Calculations on a C dangling bond (backed by three C, a C on a Si site of the top layer) with As in place of the C near the interface of SiO2 on the polar faces of 4H-SiC (model 4) (in the 4H-SiC, 1.1 Å away from interface 1 with SiO$_2$, Si face (0001)) with HSE06 (remark: one site in one model; one charge is only metastable; this method missed its lab check) yield a transition level above valence band of 4H-SiC (+2/+1) of -0.56 eV and a transition level above valence band of 4H-SiC (0/-2) of 4.01 eV.
With HISS, we obtain for C occupying one Si site near the interface between (0001)-oriented 4H-SiC and its Al$_2$O$_3$ overlayer (1.0 Å into 4H-SiC from interface 1, the Si face (0001) against Al$_2$O$_3$, site bonded to 3 C + 1 O) (remark: one site in one model; a metastable level in HSE06; includes a wider rearrangement of the stack; the same calculation in HSE06 missed its lab check) a transition level above valence band of 4H-SiC (+2/+1) of 0.44 eV and a transition level above valence band of 4H-SiC (+1/0) of 0.01 eV.